DFT results

scalar-relativistic ωB97M-V gives a single gas-phase pair of neutral B and Fe atoms (lowest-energy state found, with respect to the isolated atoms) (remark: not checked against measurements) an energy relative to the separated atoms at R = 0.8 Å of 48.95 eV, an energy relative to the separated atoms at R = 0.9 Å of 26.98 eV, an energy relative to the separated atoms at R = 1 Å of 14.56 eV, an energy relative to the separated atoms at R = 1.1 Å of 7.451 eV, an energy relative to the separated atoms at R = 1.2 Å of 3.305 eV and an energy relative to the separated atoms at R = 1.3 Å of 0.922 eV.
scalar-relativistic LDA predicts that a single gas-phase pair of neutral Al and Pb atoms (lowest-energy state found, with respect to the isolated atoms) (remark: not checked against measurements; lacks spin-orbit coupling, which matters here) has an energy relative to the separated atoms at R = 1.6 Å of 9.846 eV, an energy relative to the separated atoms at R = 1.8 Å of 3.112 eV, an energy relative to the separated atoms at R = 2 Å of -0.081 eV, an energy relative to the separated atoms at R = 2.2 Å of -1.550 eV and an energy relative to the separated atoms at R = 2.4 Å of -2.387 eV.
scalar-relativistic MP2 predicts that a single gas-phase pair of neutral B and Rh atoms (lowest-energy state found, with respect to the isolated atoms) (remark: not checked against measurements) has an energy relative to the separated atoms at R = 0.4 Å of 883.7 eV, an energy relative to the separated atoms at R = 0.45 Å of 637.0 eV, an energy relative to the separated atoms at R = 0.5 Å of 471.0 eV, an energy relative to the separated atoms at R = 0.6 Å of 270.0 eV, an energy relative to the separated atoms at R = 0.7 Å of 157.5 eV and an energy relative to the separated atoms at R = 0.8 Å of 89.60 eV.
scalar-relativistic LDA gives an isolated pair of neutral Mg and Zr atoms (lowest electronic state found, relative to the separate atoms) (remark: not checked against measurements) an energy relative to the separated atoms at R = 1.8 Å of 4.577 eV, an energy relative to the separated atoms at R = 2 Å of 1.930 eV, an energy relative to the separated atoms at R = 2.2 Å of 0.392 eV, an energy relative to the separated atoms at R = 2.4 Å of -0.422 eV and an energy relative to the separated atoms at R = 2.6 Å of -0.802 eV.
scalar-relativistic CCSD(T) predicts that an isolated pair of neutral Mg and Cs atoms (lowest electronic state found, relative to the separate atoms) (remark: not checked against measurements) has an energy relative to the separated atoms at R = 0.5 Å of 1248.3 eV, an energy relative to the separated atoms at R = 0.6 Å of 745.7 eV, an energy relative to the separated atoms at R = 0.7 Å of 460.6 eV, an energy relative to the separated atoms at R = 0.8 Å of 287.5 eV, an energy relative to the separated atoms at R = 0.9 Å of 185.9 eV and an energy relative to the separated atoms at R = 1 Å of 125.9 eV.
scalar-relativistic Hartree-Fock predicts that a single gas-phase pair of neutral Be and Te atoms (lowest-energy state found, with respect to the isolated atoms) (remark: not checked against measurements) has an energy relative to the separated atoms at R = 0.9 Å of 69.98 eV, an energy relative to the separated atoms at R = 1 Å of 47.03 eV, an energy relative to the separated atoms at R = 1.1 Å of 32.19 eV, an energy relative to the separated atoms at R = 1.2 Å of 21.98 eV, an energy relative to the separated atoms at R = 1.3 Å of 14.65 eV and an energy relative to the separated atoms at R = 1.4 Å of 9.343 eV.
scalar-relativistic CCSD(T) gives a single gas-phase pair of neutral He and N atoms (lowest-energy state found, with respect to the isolated atoms) (remark: not checked against measurements) an energy relative to the separated atoms at R = 1.2 Å of 3.802 eV, an energy relative to the separated atoms at R = 1.3 Å of 3.442 eV, an energy relative to the separated atoms at R = 1.4 Å of 2.448 eV, an energy relative to the separated atoms at R = 1.5 Å of 1.726 eV, an energy relative to the separated atoms at R = 1.6 Å of 1.207 eV and an energy relative to the separated atoms at R = 1.8 Å of 0.577 eV.
scalar-relativistic r²SCAN predicts that an isolated pair of neutral Ne and W atoms (lowest electronic state found, relative to the separate atoms) (remark: not checked against measurements; lacks spin-orbit coupling, which matters here) has an energy relative to the separated atoms at R = 1.4 Å of 13.91 eV, an energy relative to the separated atoms at R = 1.5 Å of 8.956 eV, an energy relative to the separated atoms at R = 1.6 Å of 5.887 eV, an energy relative to the separated atoms at R = 1.8 Å of 2.886 eV, an energy relative to the separated atoms at R = 2 Å of 1.578 eV and an energy relative to the separated atoms at R = 2.2 Å of 0.803 eV.
scalar-relativistic r²SCAN predicts that a single gas-phase pair of neutral Mo and Ba atoms (lowest-energy state found, with respect to the isolated atoms) (remark: not checked against measurements) has an energy relative to the separated atoms at R = 0.35 Å of 8792.4 eV, an energy relative to the separated atoms at R = 0.4 Å of 6058.8 eV, an energy relative to the separated atoms at R = 0.45 Å of 4366.1 eV, an energy relative to the separated atoms at R = 0.5 Å of 3239.4 eV, an energy relative to the separated atoms at R = 0.6 Å of 1847.1 eV and an energy relative to the separated atoms at R = 0.7 Å of 1069.2 eV.
scalar-relativistic PBE0 predicts that a single gas-phase pair of neutral Ge and Sr atoms (lowest-energy state found, with respect to the isolated atoms) (remark: not checked against measurements) has an energy relative to the separated atoms at R = 2.2 Å of 0.929 eV, an energy relative to the separated atoms at R = 2.4 Å of -0.379 eV and an energy relative to the separated atoms at R = 2.6 Å of -1.179 eV.
scalar-relativistic PBE0 predicts that a single gas-phase pair of neutral Cl and Sb atoms (lowest-energy state found, with respect to the isolated atoms) (remark: not checked against measurements) has an energy relative to the separated atoms at R = 2 Å of -1.858 eV and an energy relative to the separated atoms at R = 2.2 Å of -3.039 eV.
scalar-relativistic CCSD(T) gives an isolated pair of neutral As and Tc atoms (lowest electronic state found, relative to the separate atoms) (remark: not checked against measurements) an energy relative to the separated atoms at R = 1 Å of 161.4 eV, an energy relative to the separated atoms at R = 1.1 Å of 103.1 eV, an energy relative to the separated atoms at R = 1.3 Å of 41.08 eV, an energy relative to the separated atoms at R = 1.4 Å of 25.16 eV, an energy relative to the separated atoms at R = 1.5 Å of 14.65 eV and an energy relative to the separated atoms at R = 1.6 Å of 7.863 eV.